Simulation summary

Within HSE06 hybrid DFT, Cs2LiMoF6 (Fm-3m) is found to have a theoretical smallest direct gap of 4.59 eV.